First-principles data

[r²SCAN ΔSCF on r²SCAN+rVV10 geometries] adsorbate-free Si(100) with buckled Si-Si dimers in a p(2×2) arrangement, surface Si atom (bonded to 3 Si, and to Si of the adsorbate; 0.3 Å below the adsorbate-free surface's top heavy atom) beside reacted Si2Cl6 (split into Cl5Si2 (on Si) and Cl (on Si)), surface coverage 0.85 nm⁻² (remark: its lab check passed, but had no case like this; other products may be lower): Si 2p3/2 core ionization energy (relative to the vacuum level of the surface with no adsorbate, calibrated using one experimental peak) = 104.53 eV, Si 2p3/2 core-level shift with respect to the substrate line = 0.28 eV, initial-state contribution to the substrate-referenced silicon 2p3/2 binding-energy shift = 0.22 eV, relaxation contribution to the Si 2p3/2 chemical shift with respect to the substrate peak = 0.06 eV
[PBE0-D3(BJ)/SMD//B3LYP-D4] Ge–H bond oxidation in GeH(GeH3)F-H (germanium cluster model) by aqueous H2O2, 3 additional explicit water molecules, 1 M etchant, stepwise oxidation (remark: this method missed its lab check; ωB97M-V's barriers for Ge and SiGe are far above those from measured etch rates): overall free-energy barrier ΔG‡ (25 °C, largest climb from the reactants or any earlier minimum) = 130.3 kJ mol⁻¹, lg(k/s⁻¹) per bond from Eyring theory at 25 °C and c(etchant) = 1 mol/L = -10.0
[rev-vdW-DF2] reaction Ru(acac)2(CO)2* → Ru(acac)(CO)2* + acac* on Ru(0001) precovered with 5.7 NH per nm², 1.59 nm² cell, acac: acetylacetonate (remark: this method missed its lab check on clean surfaces' barriers; any barrier to entering the layer is left out; DFT didn't follow the whole path): transition-state level on the energy profile, with the gas-phase reactant as zero = -1.42 eV
[r2SCAN meta-GGA] Co_i in amorphous HfO2, q = +3 e, Fermi level in mid-gap, arithmetic mean over the global-minimum sites of the cells (remark: not checked against measurements; a learned potential made the glass): incorporation energy with respect to bulk Co = 2.05 eV, E_sol (ref. free Co atom) = -2.58 eV
[HISS] β-silicon nitride, Ge-for-N substitution, N sublattice position coordinated by 3 Si atoms, mean separation 1.74 Å, total spin magnetization 1 μB (charge state -2), 0 μB (charge state -3) (remark: it has rearranged away from the named sites; one charge is never the lowest (negative U); this method missed its lab check): ε(2−/3−) − Ev = 5.80 eV, Ec − ε(2−/3−) = 0.83 eV
[r²SCAN+rVV10] Hf0.5Zr0.5O2 in the tetragonal P42/nmc structure with Gd replacing 6.25% of the cations, charge-balanced by vacancies on 1.56% of the O sites, zero pressure, one Hf15Zr15Gd2O63 SQS (remark: this method missed its lab check; the tetragonal cell is distorted, and is tetragonal only on average; the cell is held, and may deform if free; the atoms moved further after the cell was relaxed, which leaves some stress): mean static dielectric constant at fixed strain = 39.6, lowest principal clamped static permittivity ε^S = 21.8, intermediate principal value of the clamped static dielectric tensor = 41.9, largest principal static dielectric constant at fixed strain = 55.2
[LAK + Landauer transport] interstitial O at the (211) twin boundary in θ-CuAl2, 1.36 solute atoms/nm² (remark: the same calculation in r2SCAN missed its lab check on pure metals' clean boundaries; may include another fault beside the boundary; may not be converged): ΔγGB (specific resistance change from the clean GB) = 0.049 fΩ m², RA product = 0.997 fΩ m², average probability of electron reflection = 48.2 %, area-normalised Landauer conductance, G/A = 0.4833 ×10¹⁵ S/m²
[a collision-limit estimate on r²SCAN-D4//PBE0-D3(BJ)] gas-phase reaction Co(C5Me5)2 → Co(C5Me5) + C5Me5 (remark: not checked against measurements; a ground state's spin is unsure): log10 of an upper bound on the high-pressure rate constant in s⁻¹ at 200 °C = -23.8, log10 of an upper bound on the high-pressure rate constant in s⁻¹ at 300 °C = -16.0, log10 of an upper bound on the high-pressure rate constant in s⁻¹ at 400 °C = -10.5